{"compound": "hexagonal Ca2PtGe3", "space_group": "P6/mmm", "system": "Ba_Ca (next to 8 Ge and 4 Pt), substitution level 1/8", "method": "r2SCAN", "density of states within about 0.4 eV of the Fermi energy [states/eV per atom]": 0.268}
{"compound": "orthorhombic Y7Au2Te2", "space_group": "Imm2", "system": "Al_Au, substitution level 1/6", "method": "BLYP", "density of states within about 0.4 eV of the Fermi energy [states/eV per atom]": 1.002}
{"compound": "hexagonal Ti7Co3", "space_group": "P6_3mc", "system": "H_i⁰, 40 atoms/cell", "method": "LDA", "density of states within about 0.4 eV of the Fermi energy [states/eV per atom]": 1.225}
{"compound": "tetragonal ZrNi2Si2", "space_group": "I4/mmm", "system": "Co_Ni, substitution level 1/10", "method": "PBEsol", "density of states within about 0.4 eV of the Fermi energy [states/eV per atom]": 0.626, "spin polarization ratio near the Fermi energy [%]": -0.55, "net spin magnetic moment per cell [Bohr magnetons]": 0.264, "largest single-site spin moment (m_max) [Bohr magnetons]": 0.129}
{"compound": "tetragonal LaNiFeAl2", "space_group": "P4/nmm", "method": "MGGAC", "density of states within about 0.4 eV of the Fermi energy [states/eV per atom]": 0.799, "spin polarization ratio near the Fermi energy [%]": -11.70, "largest single-site spin moment (m_max) [Bohr magnetons]": 2.523}
{"compound": "tetragonal Ag5ZnAs", "space_group": "P4/mmm", "method": "r2SCAN+SOC", "density of states within about 0.4 eV of the Fermi energy [states/eV per atom]": 0.307}
{"compound": "tetragonal Na2RaAs2", "space_group": "I4/mmm", "system": "P_As, substitution level 1/18", "method": "PBEsol", "density of states within about 0.4 eV of the Fermi energy [states/eV per atom]": 0.261}
{"compound": "TiRu4Al3", "space_group": "I4/mmm", "method": "mBEEF", "density of states within about 0.4 eV of the Fermi energy [states/eV per atom]": 0.662}
{"compound": "monoclinic SrWGaO5", "space_group": "C2/c", "system": "vanadium on the W site, substitution level 1/4", "method": "HSE06", "density of states within about 0.4 eV of the Fermi energy [states/eV per atom]": 0.020, "net spin magnetic moment per cell [Bohr magnetons]": 1, "largest single-site spin moment (m_max) [Bohr magnetons]": 1.590}
{"compound": "Re3SnS4Te4", "space_group": "R3m", "system": "As substituting for S (next to 3 Re), 1 in 16", "method": "r2SCAN", "density of states within about 0.4 eV of the Fermi energy [states/eV per atom]": 0.398}
{"compound": "La3CoSn", "space_group": "Pm-3m", "method": "HSE06", "density of states within about 0.4 eV of the Fermi energy [states/eV per atom]": 0.558}
{"compound": "monoclinic Zr4NiS8", "space_group": "C2/m", "system": "V_S⁰ (site 3 of 3), 26 atoms/cell", "method": "PBEsol", "density of states within about 0.4 eV of the Fermi energy [states/eV per atom]": 0.406}